Calculations on the C_O–Si_Zr center in baddeleyite (ZrO2) (charge -1, spin 1/2, on the O site with 4 Zr at a mean 2.21 Å, about C1 symmetry, nucleus: Zr with 6 O at 2.04 to 2.30 Å and 1 C at 2.38 Å, 2.38 Å from the atom with the most spin) with PBEsol on HSE06 geometries (remark: this charge is never the stable one; the isotropic part is numerically unsure by about 3 MHz; the isotropic part lacks core polarization) yield a ⁹¹Zr Fermi contact term A_iso of -51.3 MHz.